tetragonal ordered Ba0.5Sr0.5F2 (space group P4/mmm) by HSE06 hybrid DFT → average electron effective mass 0.55 mₑ
monoclinic Ba2CuAgCd2S5 (space group Cm), +2.25% biaxial strain in the (001) plane, other dimensions held by GW (G0W0 from r2SCAN) → computed band gap 1.70 eV
trigonal In2GaAl3Sb6 (space group P31m) by r2SCAN meta-GGA (remark: without LO-TO splitting) → highest optical phonon frequency at Γ 310 cm^-1
orthorhombic V2B3 (space group Cmcm), -1% biaxial strain in the (001) plane by r2SCAN+D3(BJ) → density of electronic states g(E) within roughly 0.2 eV on either side of the Fermi level 0.361 states/eV per atom, strain energy per atom 3.706 meV per atom, average of the two in-plane principal stresses (tension taken as positive) -7.527 GPa
orthorhombic Ca8N2Bi2TeSe (space group Amm2) by r2SCAN meta-GGA → average electron effective mass 0.33 mₑ
trigonal In2Bi2Se5 (space group P-3m1), -1.5% biaxial strain in the (0001) plane by r2SCAN+D3(BJ) (remark: without LO-TO splitting) → highest optical phonon frequency at Γ 179 cm^-1
cubic Cu3BiS4 (space group P-43m) by DFT-LDA → density of electronic states g(E) within roughly 0.2 eV on either side of the Fermi level 0.537 states/eV per atom
hexagonal CuYIn (space group P6_3/mmc) by AM05 → volume 20.9 Å³/atom
monoclinic LaSc3Se4O4 (space group C2) by DFT (PBEsol) (remark: doubtful: the cell and its end members may not have kept one structure) → mixing enthalpy with respect to Cmce ScSeO and Cmce LaSeO 26.53 meV per atom
triclinic Mg3HgZn2S2Se4 (space group P1) by HSE06 hybrid DFT → mixing enthalpy with respect to Imm2 Mg2ZnSSe2 and Imm2 Hg2ZnSSe2 0.760 meV per atom
tetragonal BaZn2Sb (space group P4mm) by r2SCAN+D3(BJ) → volume 28.4 Å³/atom
GaB2As2Sb (space group I-4m2) by DFT-LDA (remark: doubtful: the gap is so narrow that the bands may be crossed or inverted) → computed band gap 0.14 eV